Calculated properties

When YAl3O6 (R3) is calculated with DFT (PBEsol), the ΔHf is -3.21 eV per atom.
When CuPt-ordered InGaP2 is calculated with DFT (PBEsol), the ΔHf is -0.27 eV per atom.
When BaSrTi2O6 (Fm-3m) is calculated with WC, the calculated band-gap energy is 1.82 eV. Experimentally, Ba0.5Sr0.5TiO3 (alloy, Pm-3m) has an optical gap of 3.96 eV (film).
We ran PET-OMat-S (machine-learned potential) on In2GaAlS6 (R3) (R3 order with 12% unlike pairs) and found that its ΔHf is -0.62 eV per atom.
We ran DFT (PBEsol) on Pb3Si5C4 (P3m1) (pressurized to 12 GPa) and found that its near-Fermi-level density of states (DOS, window half-width ≈ 0.4 eV) is 0.200 states/eV per atom.
When Hf4TiN5 (R-3m) is calculated with optB88-vdW, the volume is 11.3 Å^3/atom.
We ran PET-OMat-S (machine-learned potential) on K2TeCl3I3 (R3m) and found that its ΔHf is -1.13 eV per atom.
When SiC (P-6m2) is calculated with DFT (PBE), the near-Fermi-level density of states (DOS, window half-width ≈ 0.2 eV) is 0.285 states/eV per atom, the avg. Fermi velocity vF is 10.76 10⁵ m/s and the total energy with respect to the P3m1 structure is 1304 meV/atom.
When Sr2HfTiO6 (Amm2) ((001) biaxial strain, ε = +1.5%) is calculated with r2SCAN meta-GGA, the volume is 13.4 Å^3/atom.
We ran DFT-LDA on ZrHfS4 (Pmmn) and found that its calculated direct band gap is 0.575 eV.
When HfTaO4 (R-3m) is calculated with MACE-MPA-0 (machine-learned potential), the elastic stiffness constant C44 is 158.6 GPa, the Poisson's ratio (Voigt–Reuss–Hill average) is 0.357, the longitudinal sound velocity vl (polycrystalline) is 6.021 km/s, the transverse acoustic velocity vT in polycrystalline form is 2.836 km/s and the Debye temperature (elastic) is 432.1 K.
We ran PBEsol0 on ScBi2FeO6 (R3) (+2.25% [11-20]/[0001] shear strain) (remark: not the ground state) and found that its largest local magnetic moment (spin contribution) is 3.972 μ_B.